{"compound": "surface reaction CHNH2_ads → CHNH_ads + H_ads on single-crystal Mo(111)", "method": "harmonic transition-state theory on RPBE//rev-vdW-DF2", "log10 of the forward rate constant in s⁻¹ (200 °C)": 6.6, "log10 of the forward rate constant in s⁻¹ (300 °C)": 7.8, "log10 of the forward rate constant in s⁻¹ (400 °C)": 8.7, "log10 of the backward rate constant in s⁻¹ (300 °C, per site at unit coverages)": 2.5}
{"compound": "dissociation of adsorbed BO into adsorbed B and O on Rh(211)", "method": "harmonic transition-state theory on rev-vdW-DF2", "remark": "this method missed its lab check on barriers", "log10 of the forward rate constant in s⁻¹ (200 °C)": -6.1, "log10 of the forward rate constant in s⁻¹ (300 °C)": -2.8, "log10 of the forward rate constant in s⁻¹ (400 °C)": -0.6, "log10 of the backward rate constant in s⁻¹ (300 °C, per site at unit coverages)": 4.7}
{"compound": "the reaction MoH* + H* → Mo* + H2* on Mo/N-terminated β-Mo2N(001)", "method": "harmonic transition-state theory on optB88-vdW//rev-vdW-DF2", "remark": "the same calculation in rev-vdW-DF2 missed its lab check on barriers; only an estimate, as no saddle converged", "log10 of the forward rate constant in s⁻¹ (200 °C, per site at unit coverages)": 2.2, "log10 of the forward rate constant in s⁻¹ (300 °C, per site at unit coverages)": 4.1, "log10 of the forward rate constant in s⁻¹ (400 °C, per site at unit coverages)": 5.4, "log10 of the backward rate constant in s⁻¹ (300 °C, per site at unit coverages)": 8.9}
{"compound": "reaction Al(CH2CHCH2)(N(CH3)2)2* → Al(N(CH3)2)2* + CH2CHCH2* on Al/Co-terminated CoAl(110)", "method": "harmonic transition-state theory on RPBE//rev-vdW-DF2", "remark": "the program warned about an electronic state", "log10 of the forward rate constant in s⁻¹ (200 °C)": 9.0, "log10 of the forward rate constant in s⁻¹ (300 °C)": 9.9, "log10 of the forward rate constant in s⁻¹ (400 °C)": 10.5}